Compound, Space group, System, Method, Remark, Result
GaInSSe, -, "freestanding sheet, bilayer, one layer rotated by 180°, Se directly above Ga", HSE06@PBE, -, "calculated direct gap Eg,dir 1.979 eV"
orthorhombic Ni2PdPt3CoFe, "Pmm2, orthorhombic", "SL with (m, n) = (2, 2)", PBE, -, average distance from Co to its 12 nearest neighbors 2.673 Å
monoclinic iron nickel platinum boride (Fe2NiPtB4), "Pm, monoclinic", "SL with (m, n) = (1, 1)", PBEsol, -, N(E) within ~0.4 eV of EF 0.458 states/eV per atom; degree of spin polarisation around EF -12.76 %; maximum atom-resolved spin moment 0.432 Bohr magnetons
monoclinic ordered GaAs0.5P0.5, "P21/m, monoclinic", "SL with (m, n) = (2, 2)", PBE+D3, -, volume per atom 22.4 Å³/atom
orthorhombic cesium gold oxide (CsAuO), "Cmcm, orthorhombic", -, HSE06@PBE, -, calculated electronic band gap 2.50 eV
CdHgSe2, P3m1, 4 + 4 superlattice, optB88-vdW, -, volume per atom 29.4 Å³/atom
orthorhombic barium strontium bismuth antimonide (Ba3SrBiSb), "Pmmm, orthorhombic", "SL with (m, n) = (2, 2)", optB88-vdW, -, volume per atom 44.1 Å³/atom
GaTlSeTe, -, "freestanding sheet, 2L, θ = 0°, Te-over-hollow registry", PBE+D3(BJ), doubtful, E_vac − EF 4.46 eV
ZrSnS2TeSe, P3m1, 2 + 2 superlattice, LDA, -, N(E) within ~0.4 eV of EF 0.208 states/eV per atom
Co3SiGe, P3m1, 2 + 2 superlattice, PET-OMat-S (machine-learned potential), -, ΔEf -0.21 eV per atom
TiMoGe2, P-6m2, -, r2SCAN, -, N(E) within ~0.4 eV of EF 0.585 states/eV per atom
monoclinic GaSbSe3, "Cc, monoclinic", -, PBE, -, harmonic average of the effective mass of holes over crystal directions 1.188 mₑ